DFT results

C3H6N4O5 (space group #14); DFT-r2SCAN; Eg (r2SCAN, no SOC) 3.94 eV
SnAs4Se7 (space group #164); DFT-r2SCAN; Eg (r2SCAN, no SOC) 0.36 eV
InSe (space group I4/mcm); DFT-r2SCAN; Eg (r2SCAN, no SOC) 0.10 eV; vs experiment: InSe (phase not stated): band gap = 1.2 eV (approximate)
Cu2CdI2Br2 (space group P2); DFT-r2SCAN; Eg (r2SCAN, no SOC) 1.36 eV
C12H11ClN4O4 (space group P-1); DFT-r2SCAN; Eg (r2SCAN, no SOC) 1.96 eV
Cd2ZnSnF8 (space group #65); DFT-r2SCAN; Eg (r2SCAN, no SOC) 2.97 eV
KAgTe (space group P63/mmc); DFT-r2SCAN; Eg (r2SCAN, no SOC) 1.01 eV
Rb2PbW3O12 (space group #166); DFT-r2SCAN; Eg (r2SCAN, no SOC) 2.88 eV